First-principles data

crystal, symmetry, case, method, primary knock-on atom (PKA) kinetic energy E_k at a simulation time of 407.79 fs [eV], primary knock-on atom (PKA) kinetic energy E_k at a simulation time of 607.45 fs [eV]
AlAs, F-43m, "recoiling Al atom, bonded to 4 As, 144-atom cell at 0 K, kicked about 3° off [110], 38° from pointing at a bonded neighbour, on a line that passes 0.2 Å from the Al atom 4.0 Å ahead, one trajectory after a recoil of 11.9 eV", r²SCAN molecular dynamics, 0.09, 0.11